Calculated properties

At the Hartree-Fock level, Rb2MnGeS4 (I-42m) shows a largest spin moment on one atom of 4.811 μB.